the gas-phase ligand exchange TaH2Cl3 + AlH3 → TaH3Cl2 + AlH2Cl was studied in CCSD(T)//ωB97X-D3(BJ) (remark: not checked against measurements), where its reaction enthalpy at 298 K equals -17.4 kJ/mol.
the gas-phase ligand exchange YCl3 + SiH3N(CH3)2 → Y(N(CH3)2)Cl2 + SiH3Cl was studied in PBE0-D3(BJ)//ωB97X-D3(BJ) (remark: not checked against measurements), where its reaction enthalpy at 298 K equals 62.4 kJ/mol.
the gas-phase abstraction Co(Me-amd)2 + OH → Co(CH3NC(CH2)NCH3)(Me-amd) + H2O (Me-amd: N,N'-dimethylacetamidinate) was studied in r2SCAN-D4//ωB97X-D3(BJ) (remark: the same calculation in ωB97M-V missed its lab check on transition metals' reaction enthalpies; a ground state's spin is unsure), where its reaction enthalpy at 298 K equals -91.7 kJ/mol.
Within PW6B95-D3(BJ)//ωB97X-D3(BJ), Pt(CH₃)₂(CO)₂ + SiCl₂ → Pt(SiCl₂CH₃)(CH₃)(CO)₂ (insertion, gas phase) (remark: the same calculation in ωB97M-V missed its lab check on transition metals' reaction enthalpies) is found to have a reaction enthalpy at 298 K of -245.7 kJ/mol.
the gas-phase formation of WH₂(O)₂ and SiH₃Cl from WH(O)₂Cl and SiH₄ via ligand exchange was studied in ωB97M-V//ωB97X-D3(BJ) (remark: not checked against measurements), where its reaction enthalpy at 298 K equals 62.2 kJ/mol, its Gibbs energy of reaction at 100 °C and 1 bar equals 59.6 kJ/mol, its Gibbs energy of reaction at 200 °C and 1 bar equals 59.0 kJ/mol, its Gibbs energy of reaction at 300 °C and 1 bar equals 58.3 kJ/mol and its Gibbs energy of reaction at 400 °C and 1 bar equals 57.7 kJ/mol.
the gas-phase formation of In(C₂H₅)₂F and Zn(C₂H₅)F from In(C₂H₅)F₂ and Zn(C₂H₅)₂ via ligand exchange was studied in ωB97M-V//ωB97X-D3(BJ) (remark: not checked against measurements), where its reaction enthalpy at 298 K equals -33.8 kJ/mol, its Gibbs energy of reaction at 100 °C and 1 bar equals -32.0 kJ/mol, its Gibbs energy of reaction at 200 °C and 1 bar equals -31.6 kJ/mol, its Gibbs energy of reaction at 300 °C and 1 bar equals -31.2 kJ/mol and its Gibbs energy of reaction at 400 °C and 1 bar equals -30.9 kJ/mol.
Within PBE0-D3(BJ)//ωB97X-D3(BJ), the gas-phase protolysis Ru(Me-amd)2(CO)2 + (CH3)2NNH2 → Ru(CH3N(CH3)NH)(Me-amd)(CO)2 + HMe-amd (HMe-amd: N,N'-dimethylacetamidine, Me-amd: N,N'-dimethylacetamidinate) (remark: the same calculation in ωB97M-V missed its lab check on transition metals' reaction enthalpies) is found to have a reaction enthalpy at 298 K of 50.4 kJ/mol.
SiCl(CH₃)₃ + SiHCl → CH₃Si(CH₃)₂SiHCl₂ (insertion, gas phase) was studied in ωB97M-V//ωB97X-D3(BJ), where its reaction enthalpy at 298 K equals -161.3 kJ/mol, its Gibbs energy of reaction at 100 °C and 1 bar equals -100.8 kJ/mol, its Gibbs energy of reaction at 200 °C and 1 bar equals -83.6 kJ/mol, its Gibbs energy of reaction at 300 °C and 1 bar equals -66.5 kJ/mol and its Gibbs energy of reaction at 400 °C and 1 bar equals -49.4 kJ/mol.
Within PBE0-D3(BJ)//ωB97X-D3(BJ), the gas-phase formation of PtH₄F₂ and SiH₃F from PtH₃F₃ and SiH₄ via ligand exchange (remark: not checked against measurements; a species has a lower, rearranged form; strong spin-orbit coupling is left out; a species is a high-lying triplet, not what would really form) is found to have a reaction enthalpy at 298 K of -216.0 kJ/mol.
Within PBE0-D3(BJ)//ωB97X-D3(BJ), the gas-phase abstraction Sc(Me-amd)3 + OH → Sc(CH3NC(CH3)NCH2)(Me-amd)2 + H2O (Me-amd: N,N'-dimethylacetamidinate) (remark: the same calculation in ωB97M-V missed its lab check on transition metals' reaction enthalpies) is found to have a reaction enthalpy at 298 K of -137.6 kJ/mol.
the gas-phase formation of PtH₄F₂ and AlH₂F from PtH₃F₃ and AlH₃ via ligand exchange was studied in PBE0-D3(BJ)//ωB97X-D3(BJ) (remark: not checked against measurements; a species has a lower, rearranged form; strong spin-orbit coupling is left out; a species is a high-lying triplet, not what would really form), where its reaction enthalpy at 298 K equals -281.4 kJ/mol.
Within r2SCAN-D4//ωB97X-D3(BJ), the gas-phase protolysis SiH(N(CH3)2)3 + N2H4 → Si(N(CH3)2)3(NHNH2) + H2 is found to have a reaction enthalpy at 298 K of -64.2 kJ/mol.